Computed values

Sc3AlIn2N6 (C2/m); DFT-LDA; mixing energy relative to ScInN2 and ScAlN2 in the C2/m structure: 41.94 meV/atom